First-principles data

GGA-PBEsol gives ZnLa2 (C2/c) (remark: without LO-TO splitting) a top zone-centre optical mode of 142 cm-1. HSE gives CsBe4P3 (P4/mmm) (at 16 GPa) a length of lattice vector a of 3.475 Å, a length of lattice vector c of 9.261 Å, a ρ_calc of 3.889 g/cm^3, a mean NN distance of 2.245 Å, a shortest Be nearest-neighbour distance of 2.085 Å and a distance from beryllium to the furthest atom in its first coordination sphere of 2.678 Å. GGA-PBEsol predicts that tetragonal Ir4RhAl5 (P4/m) has a compression modulus of 240 GPa. SCAN gives tetragonal Ta4WV (P4/mmm) a calculated band-gap energy of 0.00 eV. r²SCAN gives HfZrNbN3 (P-6m2) a ρ_calc of 9.814 g/cm^3, a mean NN distance of 2.236 Å, a length of lattice vector a of 3.092 Å, a length of lattice vector c of 16.54 Å and an average distance from the Nb site to its 6 nearest neighbors of 2.227 Å. v2-sregTM gives monoclinic AgGeSeS2 (C2/m) (ε_biax = -1.5% in the (001) plane) a density of states N(E) averaged over approximately EF ± 0.2 eV of 0.583 states/eV per atom. r²SCAN predicts that monoclinic indium tantalate (C2/m) has a lowest Γ-point phonon frequency excluding acoustic modes (imaginary reported as negative) of 69.00 cm-1, an orientationally averaged electronic relative permittivity εr,∞ of 3.921 and a long-wavelength index of refraction (isotropic average) of 1.980. r²SCAN gives monoclinic In2Al3GaAs4P2 (Cm) a lowest Γ-point phonon frequency excluding acoustic modes (imaginary reported as negative) of 42.72 cm-1.